DFT results

Within GGA-PBEsol, orthorhombic ZrScNi4Si4 (Cmmm) is found to have a mean distance from Zr to its 16 nearest neighbours of 2.966 Å.